Calculated properties

triclinic C2H4CdN8O2 in P-1 by r²SCAN+rVV10 -> E_f -0.23 eV/atom
orthorhombic Li6AuCd5 in Immm by r2SCAN -> E_f -0.29 eV/atom
tetragonal Sr2Ag4InBi3 in P-4m2 by r²SCAN+rVV10 -> E_f -0.38 eV/atom
orthorhombic Ce3O4Br in Cmcm by r²SCAN+U -> E_f -3.61 eV/atom
hexagonal Tl5Pu3O12 in P-62m by r²SCAN+U -> E_f -1.88 eV/atom
triclinic PaBr3 in P-1 by r²SCAN+rVV10 -> E_f -1.55 eV/atom
monoclinic MnIn2SbSe6 in C2/c by r²SCAN+rVV10 -> E_f -0.53 eV/atom
hexagonal Sc3RuGa2Al3 in P-62m by r2SCAN -> E_f -0.72 eV/atom
C12H12Cu2N8 in P21/c by r²SCAN+rVV10 -> E_f 0.04 eV/atom
orthorhombic Sr3WN4 in Pbca by r2SCAN -> E_f -1.18 eV/atom
Rb3Y(IO3)6 in P-1 by r2SCAN -> E_f -1.04 eV/atom
monoclinic FrCl5 in C2/m by r²SCAN+rVV10 -> E_f -0.95 eV/atom
monoclinic LaPtCuSn2 in P21/m by r2SCAN -> E_f -0.77 eV/atom
monoclinic NaCa2MnBr8 in P2/m by r²SCAN+U+rVV10 -> E_f -1.69 eV/atom
Zn17Al2 in R-3m by r2SCAN -> E_f 0.11 eV/atom
Pr7Co6Al7 in P4/mbm by r2SCAN -> E_f -0.28 eV/atom